First-principles data

formula	symmetry	system	theory	E_vac − EF [eV]
cubic InNiBi(110) surface	F-43m	11.2 Å thick layer	optPBE-vdW	4.38
tetragonal In4SbSe3(100) surface	I4/mmm	8.8 Å thick layer	r²SCAN	4.28
orthorhombic Ti6Ir5(010) surface	Cmmm	19.0 Å thick layer	vdW-DF3-opt1	4.52
tetragonal Ag7Cu3(110) surface	P4/mmm	8.1 Å thick layer	HSE06	4.13
rhombohedral FeCo4(0001) surface	R-3m	12.0 Å thick layer	optB88-vdW	4.10
Mn4GaAl5	C2/m	(100) surface, 17.7 Å film	optPBE-vdW	4.62
trigonal Cu2SnP2(10-11) surface	P-3m1	8.8 Å thick layer	LDA	4.83
hexagonal Sc3RuAl3Sn2(10-10) surface	P-62m	12.0 Å thick layer	vdW-DF-cx	3.20